SevenNet-l3i5 (machine-learned potential) run on orthorhombic Sc4P3S (Cmmm) finished: atomic volume = 18.6 Å^3/atom
HSE06 hybrid DFT run on SiTe2 (I4/mcm), at 4.5 GPa finished: computed bandgap energy = 0.00 eV
OFR2 run on rhombohedral FeNi2Au (R-3m), +1.5% (0001) biaxial strain finished: density of states within about 0.2 eV of the Fermi energy = 0.951 states/eV per atom, mean Fermi velocity ⟨v_F⟩ = 3.304 10⁵ m/s, degree of spin polarisation around E_F = -67.32 %, largest local spin magnetic moment μ_spin = 2.948 μ_B
DFT (PBEsol) run on tetragonal SrNiPdSn2 (P4/nmm) finished: heat of formation = -0.59 eV/atom
HLE17 run on CsI3 (R-3m) (remark: doubtful) finished: reciprocal of the direction-averaged inverse hole effective mass = 2.332 m_0
WC run on hexagonal TiNi3SiGe (P-6m2) finished: computed bandgap energy = 0.00 eV
r2SCAN+rVV10 run on hexagonal AlB3N3P (P-6m2) finished: absorption edge at α = 10 μm⁻¹ = 2.594 eV, reflectance (589 nm) = 22.77 %, refractive index at a wavelength of 589 nm = 2.823, Im(ñ) at 589 nm = 0.078, refractive index at a wavelength of 193 nm = 2.250, Im(ñ) at 193 nm = 1.412
r2SCAN meta-GGA run on orthorhombic Rh2Pt7 (Fmmm) finished: atomic volume = 14.9 Å^3/atom
TM run on cubic ZrC12 (Fm-3m), in the unit cell of ZrB12 finished: density of states within about 0.4 eV of the Fermi energy = 0.489 states/eV per atom
r2SCAN meta-GGA run on orthorhombic Cr2Pd3Pt3 (Fmmm), ferromagnetic (010) sheets with alternating magnetization finished: net spin moment = 0.00 μB/atom
DFT (PBEsol) run on tetragonal Mn2Co4AlGe (P4/mmm), uniaxial strain ε = +3% along [001] finished: net spin moment = 1.13 μB/atom
HSEsol run on Ga4Al4As6BiSb (Pm) finished: computed bandgap energy = 0.19 eV
DFT (PBEsol) run on trigonal Mg3Mn3Se2Te4 (P3m1) finished: heat of formation = -0.46 eV/atom
non-SCC DFTB+LJ (tight binding) run on monoclinic C30H18 (C2/c), under 2 GPa pressure finished: computed min. direct gap = 1.688 eV
r2SCAN meta-GGA run on tetragonal Y2TiNiSi2 (P-4m2) finished: density ρ = 4.948 g/cm3, mean nearest-neighbour distance = 2.670 angstrom, unit-cell edge length a = 3.988 angstrom, c = 7.185 angstrom, average nearest-neighbor distance at the 8-coordinate Ni site = 2.674 angstrom
r2SCAN meta-GGA run on Mn6B2Si (Immm), -0.8% biaxial strain in the (100) plane finished: atomic volume = 9.3 Å^3/atom
mBEEF run on trigonal In6N4PAs (P3m1), +1% (0001) biaxial strain finished: average of the two in-plane principal stresses (tension taken as positive) = 1.595 GPa
PET-OMat-S (machine-learned potential) run on FeCo6Ge (P-6m2) (remark: without LO-TO splitting) finished: ω_max(Γ) = 279 cm⁻¹
r2SCAN+SOC run on cubic BaMoSe3 (Pm-3m) finished: density of states within about 0.2 eV of the Fermi energy = 0.655 states/eV per atom
SevenNet-0 (machine-learned potential) run on cubic ScNi2Sb (Fm-3m) (remark: without LO-TO splitting) finished: ω_max(Γ) = 194 cm⁻¹
DFT (PBEsol) run on tetragonal SmTi2AlN (P4/mmm), under 4.5 GPa pressure finished: unit-cell edge length a = 4.134 angstrom, c = 4.635 angstrom, density ρ = 6.020 g/cm3, mean nearest-neighbour distance = 2.288 angstrom, min. Sm–1NN distance = 2.317 angstrom, distance from samarium to the furthest atom in its first coordination sphere = 2.317 angstrom
r2SCAN meta-GGA run on tetragonal Sc3NiZn2 (P4/mmm) finished: atomic volume = 17.5 Å^3/atom
DFT (PBEsol) run on rhombohedral SrMgS2O8 (R-3) (remark: without LO-TO splitting) finished: ω_max(Γ) = 1129 cm⁻¹
DFT (PBEsol) run on Li2O (Pnma), +0.75% uniaxial strain along [001] (remark: doubtful) finished: reciprocal of the direction-averaged inverse hole effective mass = 1.500 m_0
rev-vdW-DF2 run on trigonal HfVSnS6 (P3m1), ferromagnetic configuration finished: largest local spin magnetic moment μ_spin = 1.124 μ_B
rVV10 run on tetragonal Zr4Ti4ZnAg3 (I4mm) finished: atomic volume = 19.3 Å^3/atom
BEEF-vdW run on hexagonal Y3Pt2Au3 (P-62m) finished: density of states within about 0.2 eV of the Fermi energy = 0.657 states/eV per atom
rVV10 run on monoclinic C10H8I2N2Ni (C2/c), in the unit cell of C10H8I2N2Pt (remark: doubtful) finished: conduction-band effective mass = 3.39 m_0
GW (G₀W₀@HSE06) run on C2H2N2O (Pnma), at 2 GPa finished: computed bandgap energy = 7.41 eV
HSE06 hybrid DFT run on monoclinic Cd4Mn6TeS3Se6 (Pm) finished: largest local spin magnetic moment μ_spin = 4.524 μ_B
HISS run on KAgMnCl6 (P312) finished: computed bandgap energy = 1.87 eV
DFT (PBEsol) run on PtPdGe2 (Pmn21), -0.75% biaxial strain in the (001) plane finished: atomic volume = 15.9 Å^3/atom